First-principles data

HISS run on Si dangling bond (backed by two Ge and one O) with added SH near the interface of HfO2/SiO2 on Si0.75Ge0.25(001) strained to Si, 0.4 Å into the Si0.75Ge0.25 from interface 4, the lower (001) face of Si0.75Ge0.25 against SiO2 (remark: one site in one model; the site was built around H, so may be tight; a lower structure may be missing; not checked against measurements) finished: passivation reaction energy (negative if exothermic) exchanging atoms with orthorhombic S8 and H2 molecules (Fermi level at mid-gap of Si0.75Ge0.25) = -2.28 eV, passivation reaction energy (negative if exothermic) from H2S, releasing 1/2 H2 (Fermi level at mid-gap of Si0.75Ge0.25) = -1.78 eV